First-principles data

Ba$_6$Ru$_2$ON$_6$ in R-3, rhombohedral was studied in DFT-r2SCAN, where its occupation n_2p per N atom equals 4.2 and its centre of gravity of the occupied N 2p states with respect to the Fermi energy equals -3.10 eV.